Simulation summary

Task: estimate the Boltzmann equation in PET-MAD, on a structure that the potential relaxed and DFT didn't result for O3PtZn [R-3, rhombohedral] (temperature: 300).
Answer: off-diagonal share of the lattice thermal conductivity at 300 K in an MLIP-based BTE calculation 2.90 %, Γ_4ph/Γ_total of heat-carrying modes (300 K, BTE, ML potential) 14.1 %, thermal-conductivity-weighted median phonon mean free path at 300 K from the BTE with a machine-learning interatomic potential 48.0 nm, a-axis lattice thermal conductivity at 300 K (BTE, machine-learned potential) 11.89 W/mK, κL along b at 300 K (BTE, MLIP) 11.89 W/mK and κL along c at 300 K (MLIP-BTE) 6.11 W/mK

Task: estimate the Boltzmann equation in PET-OMat, on a structure that the potential relaxed and DFT didn't result for O3Sm2 [Ia-3, cubic] (temperature: 300).
Answer: off-diagonal share of the lattice thermal conductivity at 300 K in an MLIP-based BTE calculation 8.73 %, Γ_4ph/Γ_total of heat-carrying modes (300 K, BTE, ML potential) 2.7 %, thermal-conductivity-weighted median phonon mean free path at 300 K from the BTE with a machine-learning interatomic potential 137.7 nm, a-axis lattice thermal conductivity at 300 K (BTE, machine-learned potential) 8.95 W/mK, κL along b at 300 K (BTE, MLIP) 8.95 W/mK and κL along c at 300 K (MLIP-BTE) 8.95 W/mK
Experimentally, O3Sm2 (Ia-3) has a thermal conductivity of 2.07 W/(m K) (cubic, Mn2O3 type).

Q: What does Boltzmann equation in PET-MAD, on a structure that the potential relaxed and DFT didn't give for NaScSe2 [R-3m, rhombohedral] (temperature: 300)?
A: The off-diagonal share of the lattice thermal conductivity at 300 K in an MLIP-based BTE calculation is 2.87 %, the Γ_4ph/Γ_total of heat-carrying modes (300 K, BTE, ML potential) is 13.0 %, the thermal-conductivity-weighted median phonon mean free path at 300 K from the BTE with a machine-learning interatomic potential is 14.6 nm, the a-axis lattice thermal conductivity at 300 K (BTE, machine-learned potential) is 6.64 W/mK, the κL along b at 300 K (BTE, MLIP) is 6.64 W/mK and the κL along c at 300 K (MLIP-BTE) is 2.35 W/mK.

Task: estimate the Boltzmann equation in PET-MAD, on a structure that the potential relaxed and DFT didn't result for Cl2Mg [Fd-3m, cubic] (temperature: 300, grain: 20).
Answer: off-diagonal share of the lattice thermal conductivity at 300 K in an MLIP-based BTE calculation 6.53 %, Γ_4ph/Γ_total of heat-carrying modes (300 K, BTE, ML potential) 4.8 %, thermal-conductivity-weighted median phonon mean free path at 300 K from the BTE with a machine-learning interatomic potential 36.5 nm, a-axis lattice thermal conductivity at 300 K (BTE, machine-learned potential) 4.00 W/mK, κL along b at 300 K (BTE, MLIP) 4.00 W/mK and κL along c at 300 K (MLIP-BTE) 4.00 W/mK

Q: What does Boltzmann equation in PET-MAD, on a structure that the potential relaxed and DFT didn't give for PbSnO3 [P63mc] (temperature: 300)?
A: The off-diagonal share of the lattice thermal conductivity at 300 K in an MLIP-based BTE calculation is 3.30 %, the Γ_4ph/Γ_total of heat-carrying modes (300 K, BTE, ML potential) is 8.2 %, the thermal-conductivity-weighted median phonon mean free path at 300 K from the BTE with a machine-learning interatomic potential is 37.7 nm, the a-axis lattice thermal conductivity at 300 K (BTE, machine-learned potential) is 2.69 W/mK, the κL along b at 300 K (BTE, MLIP) is 2.69 W/mK and the κL along c at 300 K (MLIP-BTE) is 11.77 W/mK.

Task: estimate the Boltzmann equation in PET-OMat, on a structure that the potential relaxed and DFT didn't result for Mg4NiO5 [I4/mmm, tetragonal] (temperature: 300, grain: 20).
Answer: off-diagonal share of the lattice thermal conductivity at 300 K in an MLIP-based BTE calculation 3.25 %, Γ_4ph/Γ_total of heat-carrying modes (300 K, BTE, ML potential) 7.4 %, thermal-conductivity-weighted median phonon mean free path at 300 K from the BTE with a machine-learning interatomic potential 33.9 nm, a-axis lattice thermal conductivity at 300 K (BTE, machine-learned potential) 23.68 W/mK, κL along b at 300 K (BTE, MLIP) 23.68 W/mK and κL along c at 300 K (MLIP-BTE) 16.65 W/mK

Q: What does Boltzmann equation in PET-MAD, on a structure that the potential relaxed and DFT didn't give for MoO3 [P21/c, monoclinic] (temperature: 300)?
A: The off-diagonal share of the lattice thermal conductivity at 300 K in an MLIP-based BTE calculation is 13.29 %, the Γ_4ph/Γ_total of heat-carrying modes (300 K, BTE, ML potential) is 8.8 %, the thermal-conductivity-weighted median phonon mean free path at 300 K from the BTE with a machine-learning interatomic potential is 11.7 nm, the a-axis lattice thermal conductivity at 300 K (BTE, machine-learned potential) is 4.60 W/mK, the κL along b at 300 K (BTE, MLIP) is 5.59 W/mK and the κL along c at 300 K (MLIP-BTE) is 4.02 W/mK.

Task: estimate the Boltzmann equation in PET-OMat, on a structure that the potential relaxed and DFT didn't result for CoMg3O4 [Pm-3m, cubic] (temperature: 300).
Answer: off-diagonal share of the lattice thermal conductivity at 300 K in an MLIP-based BTE calculation 3.00 %, Γ_4ph/Γ_total of heat-carrying modes (300 K, BTE, ML potential) 8.0 %, thermal-conductivity-weighted median phonon mean free path at 300 K from the BTE with a machine-learning interatomic potential 77.1 nm, a-axis lattice thermal conductivity at 300 K (BTE, machine-learned potential) 22.86 W/mK, κL along b at 300 K (BTE, MLIP) 22.86 W/mK and κL along c at 300 K (MLIP-BTE) 22.86 W/mK

Q: What does Boltzmann equation in PET-MAD, on a structure that the potential relaxed and DFT didn't give for CaO6V2 [Cmme, orthorhombic] (temperature: 300)?
A: The off-diagonal share of the lattice thermal conductivity at 300 K in an MLIP-based BTE calculation is 28.20 %, the Γ_4ph/Γ_total of heat-carrying modes (300 K, BTE, ML potential) is 17.3 %, the thermal-conductivity-weighted median phonon mean free path at 300 K from the BTE with a machine-learning interatomic potential is 7.8 nm, the a-axis lattice thermal conductivity at 300 K (BTE, machine-learned potential) is 1.37 W/mK, the κL along b at 300 K (BTE, MLIP) is 1.91 W/mK and the κL along c at 300 K (MLIP-BTE) is 1.55 W/mK.

Q: What does Boltzmann equation in PET-MAD, on a structure that the potential relaxed and DFT didn't give for MgTe [F-43m, cubic] (temperature: 300)?
A: The off-diagonal share of the lattice thermal conductivity at 300 K in an MLIP-based BTE calculation is 1.06 %, the Γ_4ph/Γ_total of heat-carrying modes (300 K, BTE, ML potential) is 19.8 %, the thermal-conductivity-weighted median phonon mean free path at 300 K from the BTE with a machine-learning interatomic potential is 153.3 nm, the a-axis lattice thermal conductivity at 300 K (BTE, machine-learned potential) is 17.02 W/mK, the κL along b at 300 K (BTE, MLIP) is 17.02 W/mK and the κL along c at 300 K (MLIP-BTE) is 17.02 W/mK.

Q: What does Boltzmann equation in PET-MAD, on a structure that the potential relaxed and DFT didn't give for BeCdP4Si2 [I-4, tetragonal] (temperature: 300)?
A: The off-diagonal share of the lattice thermal conductivity at 300 K in an MLIP-based BTE calculation is 0.31 %, the Γ_4ph/Γ_total of heat-carrying modes (300 K, BTE, ML potential) is 5.6 %, the thermal-conductivity-weighted median phonon mean free path at 300 K from the BTE with a machine-learning interatomic potential is 235.3 nm, the a-axis lattice thermal conductivity at 300 K (BTE, machine-learned potential) is 20.72 W/mK, the κL along b at 300 K (BTE, MLIP) is 20.72 W/mK and the κL along c at 300 K (MLIP-BTE) is 17.23 W/mK.

Q: What does Boltzmann equation in PET-MAD, on a structure that the potential relaxed and DFT didn't give for Na6O4Zn [P63mc, hexagonal] (temperature: 300)?
A: The off-diagonal share of the lattice thermal conductivity at 300 K in an MLIP-based BTE calculation is 25.00 %, the Γ_4ph/Γ_total of heat-carrying modes (300 K, BTE, ML potential) is 11.0 %, the thermal-conductivity-weighted median phonon mean free path at 300 K from the BTE with a machine-learning interatomic potential is 17.8 nm, the a-axis lattice thermal conductivity at 300 K (BTE, machine-learned potential) is 2.44 W/mK, the κL along b at 300 K (BTE, MLIP) is 2.44 W/mK and the κL along c at 300 K (MLIP-BTE) is 2.82 W/mK.

Task: estimate the Boltzmann equation in PET-MAD, on a structure that the potential relaxed and DFT didn't result for PtSSi [Pca21, orthorhombic] (temperature: 300).
Answer: off-diagonal share of the lattice thermal conductivity at 300 K in an MLIP-based BTE calculation 0.14 %, Γ_4ph/Γ_total of heat-carrying modes (300 K, BTE, ML potential) 4.1 %, thermal-conductivity-weighted median phonon mean free path at 300 K from the BTE with a machine-learning interatomic potential 180.2 nm, a-axis lattice thermal conductivity at 300 K (BTE, machine-learned potential) 40.55 W/mK, κL along b at 300 K (BTE, MLIP) 27.38 W/mK and κL along c at 300 K (MLIP-BTE) 41.68 W/mK

Q: What does Boltzmann equation in PET-MAD, on a structure that the potential relaxed and DFT didn't give for Mg2O8Pt3 [P4332, cubic] (temperature: 300)?
A: The off-diagonal share of the lattice thermal conductivity at 300 K in an MLIP-based BTE calculation is 1.67 %, the Γ_4ph/Γ_total of heat-carrying modes (300 K, BTE, ML potential) is 2.7 %, the thermal-conductivity-weighted median phonon mean free path at 300 K from the BTE with a machine-learning interatomic potential is 247.9 nm, the a-axis lattice thermal conductivity at 300 K (BTE, machine-learned potential) is 17.78 W/mK, the κL along b at 300 K (BTE, MLIP) is 17.78 W/mK and the κL along c at 300 K (MLIP-BTE) is 17.78 W/mK.

Q: What does Boltzmann equation in PET-MAD, on a structure that the potential relaxed and DFT didn't give for CaO6Pt3 [Cmmm, orthorhombic] (temperature: 300)?
A: The off-diagonal share of the lattice thermal conductivity at 300 K in an MLIP-based BTE calculation is 0.49 %, the Γ_4ph/Γ_total of heat-carrying modes (300 K, BTE, ML potential) is 4.1 %, the thermal-conductivity-weighted median phonon mean free path at 300 K from the BTE with a machine-learning interatomic potential is 176.3 nm, the a-axis lattice thermal conductivity at 300 K (BTE, machine-learned potential) is 45.79 W/mK, the κL along b at 300 K (BTE, MLIP) is 34.29 W/mK and the κL along c at 300 K (MLIP-BTE) is 53.92 W/mK.

Q: What does Boltzmann equation in PET-MAD, on a structure that the potential relaxed and DFT didn't give for AsGe2Si4 [P-3m1, trigonal] (temperature: 300)?
A: The off-diagonal share of the lattice thermal conductivity at 300 K in an MLIP-based BTE calculation is 0.40 %, the Γ_4ph/Γ_total of heat-carrying modes (300 K, BTE, ML potential) is 6.1 %, the thermal-conductivity-weighted median phonon mean free path at 300 K from the BTE with a machine-learning interatomic potential is 96.2 nm, the a-axis lattice thermal conductivity at 300 K (BTE, machine-learned potential) is 43.04 W/mK, the κL along b at 300 K (BTE, MLIP) is 43.04 W/mK and the κL along c at 300 K (MLIP-BTE) is 2.71 W/mK.